Computed values

According to r²SCAN, SrMgPd2Si2 (P-3m1) has an electronic density of states near the Fermi level (within about 0.4 eV) of 0.378 states/eV per atom.

According to LDA (VWN), rutile NbO2 has an electronic density of states near the Fermi level (within about 0.4 eV) of 0.469 states/eV per atom.

At the LDA level, Ni4CuAgPb2 (P21/m) (2/2 superlattice) shows an electronic density of states near the Fermi level (within about 0.4 eV) of 0.640 states/eV per atom.

According to r²SCAN, NiSnBi2 (P3m1) has an electronic density of states near the Fermi level (within about 0.4 eV) of 0.600 states/eV per atom.

According to r²SCAN, WPtRhCo (Ama2) (1 + 1 superlattice) has an electronic density of states near the Fermi level (within about 0.4 eV) of 0.657 states/eV per atom, a spin polarisation near the Fermi level of -1.42 % and a maximum local spin moment of 1.562 μ_B.

At the LDA level, SnTeSe (P3m1) (3/3 superlattice) shows an electronic density of states near the Fermi level (within about 0.4 eV) of 0.483 states/eV per atom.

According to GGA-PBEsol, Lu6InPbC2 (P4/mmm) (2 + 2 superlattice) has an electronic density of states near the Fermi level (within about 0.4 eV) of 0.288 states/eV per atom.

At the MVS level, LaMnGa (P4/nmm) shows an electronic density of states near the Fermi level (within about 0.4 eV) of 0.663 states/eV per atom, a spin polarisation near the Fermi level of -18.83 % and a maximum local spin moment of 3.713 μ_B.

According to LDA, Mn4Co2SnSi (P-4m2) (1/1 superlattice) has an electronic density of states near the Fermi level (within about 0.4 eV) of 0.932 states/eV per atom, a spin polarisation near the Fermi level of 35.31 % and a maximum local spin moment of 2.816 μ_B.

According to GGA-PBEsol, Ag4PtAu (P-3m1) (1 + 1 superlattice) has an electronic density of states near the Fermi level (within about 0.4 eV) of 0.311 states/eV per atom.

At the PBEsol+SOC level, FeWP2 (P63/mmc) shows an electronic density of states near the Fermi level (within about 0.4 eV) of 0.700 states/eV per atom.

According to mTASK, AgInSeS (Pc) (2/2 superlattice) has an electronic density of states near the Fermi level (within about 0.4 eV) of 0.106 states/eV per atom.

At the GGA-PBEsol level, Zr4MnFe3 (P4/mmm) (remark: doubtful: the average over energy may be far from the value at the Fermi level itself, and can even change the other way) shows an electronic density of states near the Fermi level (within about 0.4 eV) of 0.768 states/eV per atom.

At the PBEsol+SOC level, CuNi (P-3m1) (2/2 superlattice) shows an electronic density of states near the Fermi level (within about 0.4 eV) of 1.134 states/eV per atom, a maximum local spin moment of 0.375 μ_B and a maximum absolute local orbital moment of 0.032 μ_B.

According to r²SCAN, Ba2La4FeCo (R3m) (2/2 superlattice) has an electronic density of states near the Fermi level (within about 0.4 eV) of 1.120 states/eV per atom.

At the r²SCAN level, LaCdSi (I41md) shows an electronic density of states near the Fermi level (within about 0.4 eV) of 0.543 states/eV per atom.

According to LDA, Ag2Zn2InGa (Pm) has an electronic density of states near the Fermi level (within about 0.4 eV) of 0.297 states/eV per atom.

According to GGA-PBEsol, NiPtAuZn (P4/mmm) (1 + 1 superlattice) has an electronic density of states near the Fermi level (within about 0.4 eV) of 0.901 states/eV per atom, a spin polarisation near the Fermi level of -17.65 % and a maximum local spin moment of 0.259 μ_B.

According to HISS, Y2RuZnB (P4/mmm) has an electronic density of states near the Fermi level (within about 0.4 eV) of 0.447 states/eV per atom.

At the GGA-PBEsol level, Mo2RuPtSi2 (P21/c) (2/2 superlattice) shows an electronic density of states near the Fermi level (within about 0.4 eV) of 0.740 states/eV per atom.

At the r2SCAN+rVV10 level, NbNi2 (Immm) shows an electronic density of states near the Fermi level (within about 0.4 eV) of 0.712 states/eV per atom.

According to LAK, CsRbCd2SbBi (Pmm2) (1/1 superlattice) (remark: doubtful: the k-mesh, or the interpolation on it, may be too coarse) has an electronic density of states near the Fermi level (within about 0.4 eV) of 0.107 states/eV per atom.

According to LDA, CoPdGe2 (Pmc21) (1 + 1 superlattice) has an electronic density of states near the Fermi level (within about 0.4 eV) of 0.387 states/eV per atom.

According to PBEsol+SOC, FeCoPt2Ni2 (P-6m2) (1 + 1 superlattice) has an electronic density of states near the Fermi level (within about 0.4 eV) of 1.026 states/eV per atom, a maximum local spin moment of 2.866 μ_B and a maximum absolute local orbital moment of 0.114 μ_B.